We ran r2SCAN+rVV10 on Rh$_2$PdTe$_6$ (space group No. 162) and found that its reflectivity for light of wavelength 450 nm is 59 %, its reflectivity for light of wavelength 550 nm is 59 %, its reflectivity for light of wavelength 633 nm is 61 % and its reflectivity for light of wavelength 650 nm is 60 %.

When CuAgCs$_2$Br$_4$Cl$_2$ (space group No. 139) is calculated with r2SCAN+U+rVV10, the reflectivity for light of wavelength 450 nm is 6 %, the reflectivity for light of wavelength 550 nm is 20 %, the reflectivity for light of wavelength 633 nm is 15 % and the reflectivity for light of wavelength 650 nm is 14 %.

When AuPd$_7$ (space group No. 225) is calculated with r2SCAN, the reflectivity for light of wavelength 450 nm is 65 %, the reflectivity for light of wavelength 550 nm is 68 %, the reflectivity for light of wavelength 633 nm is 71 % and the reflectivity for light of wavelength 650 nm is 72 %.

When Y2RuInC (space group P4/mmm) is calculated with r2SCAN, the reflectivity for light of wavelength 450 nm is 57 %, the reflectivity for light of wavelength 550 nm is 50 %, the reflectivity for light of wavelength 633 nm is 50 % and the reflectivity for light of wavelength 650 nm is 50 %.